DFT results

- Co₃Ga in Immm, No. 71: r²SCAN permittivity at 633 nm (ε1) -6.6, permittivity at 633 nm (ε2) 15
- Cu₂GeSe₄ in I-42m, No. 121: r²SCAN permittivity at 633 nm (ε1) 2.3, permittivity at 633 nm (ε2) 1.7
- Ag₃MgZn₂ in Cmmm, No. 65: r²SCAN permittivity at 633 nm (ε1) -10, permittivity at 633 nm (ε2) 7.5
- GeLa₂Pd₂Sb in P-6m2, No. 187: r²SCAN permittivity at 633 nm (ε1) -0.94, permittivity at 633 nm (ε2) 9.6
- Mg2AuZn in Cmcm: r²SCAN permittivity at 633 nm (ε1) -27, permittivity at 633 nm (ε2) 26
- Ir₂SrZn₃ in Cmcm, No. 63: r²SCAN permittivity at 633 nm (ε1) -0.69, permittivity at 633 nm (ε2) 13
- InMgY in P6₃/mmc, No. 194: r²SCAN permittivity at 633 nm (ε1) 3.6, permittivity at 633 nm (ε2) 29
- Co₂ZnZr₈ in C2/m, No. 12: r²SCAN permittivity at 633 nm (ε1) 1.5, permittivity at 633 nm (ε2) 26